According to r²SCAN + a Boltzmann size-effect model, MoNi$_{3}$ (Pmmn) ((001) surface on top, current in-plane and orthogonal to [100], single-crystal, purely diffuse surfaces, a the shorter of the a and b axes) (remark: not checked against measurements; its bulk resistivity comes from a calculation that missed its lab check) has an electrical resistivity as a 5 nm thin film at 295 K of 12.9 μΩ-cm, an electrical resistivity as a 10 nm thin film at 295 K of 11.4 μΩ-cm and an electrical resistivity as a 20 nm thin film at 295 K of 10.7 μΩ-cm.

At the r²SCAN + a Boltzmann size-effect model level, CaZn2Al2 (I4/mmm) ((110) top surface, current in that plane and perpendicular to [1-10], single crystal with fully diffuse surfaces) (remark: not checked against measurements; its bulk resistivity comes from a calculation that missed its lab check) shows an electrical resistivity as a 5 nm thin film at 295 K of 19.4 μΩ-cm, an electrical resistivity as a 10 nm thin film at 295 K of 15.3 μΩ-cm and an electrical resistivity as a 20 nm thin film at 295 K of 12.9 μΩ-cm.

At the r²SCAN + a Boltzmann size-effect model level, NiAs-type CuSn (P63/mmc) ((10-10) top surface, current in that plane and perpendicular to [-12-10], single crystal with fully diffuse surfaces) (remark: not checked against measurements; its bulk resistivity comes from a calculation that missed its lab check) shows an electrical resistivity as a 5 nm thin film at 295 K of 16.3 μΩ-cm, an electrical resistivity as a 10 nm thin film at 295 K of 12.1 μΩ-cm and an electrical resistivity as a 20 nm thin film at 295 K of 9.56 μΩ-cm.

According to r²SCAN + SOC + a Boltzmann size-effect model, B2 RuGa (Pm$\bar{3}$m) (Fuchs–Sondheimer p = 0, no grain-boundary scattering, averaged over orientations) (remark: not checked against measurements; its bulk resistivity comes from a calculation that missed its lab check) has an electrical resistivity as a 5 nm thin film at 295 K of 16.5 μΩ-cm, an electrical resistivity as a 10 nm thin film at 295 K of 13.5 μΩ-cm, an electrical resistivity as a 20 nm thin film at 295 K of 12.0 μΩ-cm and an electrical resistivity as a 50 nm thin film at 295 K of 11.1 μΩ-cm.

According to RPBE + a Boltzmann size-effect model, C11b MoSi$_{2}$ (Fuchs–Sondheimer p = 0, no grain-boundary scattering, averaged over orientations) (remark: not checked against measurements; its bulk resistivity comes from a calculation that missed its lab check) has an electrical resistivity as a 5 nm thin film at 295 K of 69.8 μΩ-cm, an electrical resistivity as a 10 nm thin film at 295 K of 45.6 μΩ-cm, an electrical resistivity as a 20 nm thin film at 295 K of 32.1 μΩ-cm and an electrical resistivity as a 50 nm thin film at 295 K of 23.3 μΩ-cm.

At the r²SCAN + a Boltzmann size-effect model level, C15 Al$_{2}$Ca (monocrystalline with (111) top facet, current flow in the plane of that facet and normal to [10$\bar{1}$], zero surface specularity) (remark: not checked against measurements; its bulk resistivity comes from a calculation that missed its lab check) shows an electrical resistivity as a 5 nm thin film at 295 K of 16.7 μΩ-cm, an electrical resistivity as a 10 nm thin film at 295 K of 13.7 μΩ-cm and an electrical resistivity as a 20 nm thin film at 295 K of 11.9 μΩ-cm.

According to r²SCAN + a Boltzmann size-effect model, Zr2Al (I4/mcm) ((111) top surface, current in that plane and perpendicular to [10-1], single crystal with fully diffuse surfaces) (remark: not checked against measurements; its bulk resistivity comes from a calculation that missed its lab check) has an electrical resistivity as a 5 nm thin film at 295 K of 63.3 μΩ-cm, an electrical resistivity as a 10 nm thin film at 295 K of 55.6 μΩ-cm and an electrical resistivity as a 20 nm thin film at 295 K of 52.0 μΩ-cm.

At the r²SCAN + a Boltzmann size-effect model level, CaAg2Ge2 (I4/mmm) ((001) top surface, current in that plane and perpendicular to [100], single crystal with fully diffuse surfaces) (remark: not checked against measurements; its bulk resistivity comes from a calculation that missed its lab check) shows an electrical resistivity as a 5 nm thin film at 295 K of 29.8 μΩ-cm, an electrical resistivity as a 10 nm thin film at 295 K of 22.8 μΩ-cm and an electrical resistivity as a 20 nm thin film at 295 K of 18.5 μΩ-cm.

At the r²SCAN + a Boltzmann size-effect model level, B19 WIr (Fuchs–Sondheimer p = 0, no grain-boundary scattering, averaged over orientations) (remark: not checked against measurements; its bulk resistivity comes from a calculation that missed its lab check) shows an electrical resistivity as a 5 nm thin film at 295 K of 19.8 μΩ-cm, an electrical resistivity as a 10 nm thin film at 295 K of 15.7 μΩ-cm, an electrical resistivity as a 20 nm thin film at 295 K of 13.6 μΩ-cm and an electrical resistivity as a 50 nm thin film at 295 K of 12.4 μΩ-cm.

At the r²SCAN + a Boltzmann size-effect model level, Cu$_{2}$Al$_{3}$ (P$\bar{3}$m1) ((0001) single crystal, transport along [11$\bar{2}$0], fully diffuse surface scattering (p = 0)) (remark: not checked against measurements; its bulk resistivity comes from a calculation that missed its lab check) shows an electrical resistivity as a 5 nm thin film at 295 K of 22.0 μΩ-cm, an electrical resistivity as a 10 nm thin film at 295 K of 14.3 μΩ-cm and an electrical resistivity as a 20 nm thin film at 295 K of 10.1 μΩ-cm.

According to r²SCAN + a Boltzmann size-effect model, Ni2Ga3 (P-3m1) ((10-10) top surface, current along [-12-10], single crystal with fully diffuse surfaces) (remark: not checked against measurements; its bulk resistivity comes from a calculation that missed its lab check) has an electrical resistivity as a 5 nm thin film at 295 K of 18.3 μΩ-cm, an electrical resistivity as a 10 nm thin film at 295 K of 12.6 μΩ-cm and an electrical resistivity as a 20 nm thin film at 295 K of 9.34 μΩ-cm.

According to r²SCAN + a Boltzmann size-effect model, TiNi$_{2}$Cu (Pmmn) ((100) surface on top, current in-plane and orthogonal to [001], single-crystal, purely diffuse surfaces, a the shorter of the a and b axes) (remark: not checked against measurements; its bulk resistivity comes from a calculation that missed its lab check) has an electrical resistivity as a 5 nm thin film at 295 K of 28.5 μΩ-cm, an electrical resistivity as a 10 nm thin film at 295 K of 20.3 μΩ-cm and an electrical resistivity as a 20 nm thin film at 295 K of 16.1 μΩ-cm.

At the r²SCAN + a Boltzmann size-effect model level, Pt$_{2}$CuIn (P4/mmm) ((110) single crystal, transport along [001], fully diffuse surface scattering (p = 0)) (remark: not checked against measurements; its bulk resistivity comes from a calculation that missed its lab check) shows an electrical resistivity as a 5 nm thin film at 295 K of 12.7 μΩ-cm, an electrical resistivity as a 10 nm thin film at 295 K of 9.34 μΩ-cm and an electrical resistivity as a 20 nm thin film at 295 K of 7.38 μΩ-cm.

According to r²SCAN + a Boltzmann size-effect model, HfCo$_{2}$Si$_{2}$ (I4/mmm) (monocrystalline with (101) top facet, current flow in the plane of that facet and normal to [010], zero surface specularity) (remark: not checked against measurements; its bulk resistivity comes from a calculation that missed its lab check) has an electrical resistivity as a 5 nm thin film at 295 K of 16.5 μΩ-cm, an electrical resistivity as a 10 nm thin film at 295 K of 12.7 μΩ-cm and an electrical resistivity as a 20 nm thin film at 295 K of 10.7 μΩ-cm.

According to r²SCAN + SOC + a Boltzmann size-effect model, Nb2AlC MAX phase (P63/mmc) (averaged over orientations, single crystal with fully diffuse surfaces) (remark: not checked against measurements; its bulk resistivity comes from a calculation that missed its lab check) has an electrical resistivity as a 5 nm thin film at 295 K of 52.5 μΩ-cm, an electrical resistivity as a 10 nm thin film at 295 K of 40.9 μΩ-cm, an electrical resistivity as a 20 nm thin film at 295 K of 34.7 μΩ-cm and an electrical resistivity as a 50 nm thin film at 295 K of 31.1 μΩ-cm.

According to r²SCAN + a Boltzmann size-effect model, Pd2Be (I4/mmm) (averaged over orientations, single crystal with fully diffuse surfaces) (remark: not checked against measurements; its bulk resistivity comes from a calculation that missed its lab check) has an electrical resistivity as a 5 nm thin film at 295 K of 11.6 μΩ-cm, an electrical resistivity as a 10 nm thin film at 295 K of 7.92 μΩ-cm, an electrical resistivity as a 20 nm thin film at 295 K of 5.82 μΩ-cm and an electrical resistivity as a 50 nm thin film at 295 K of 4.42 μΩ-cm.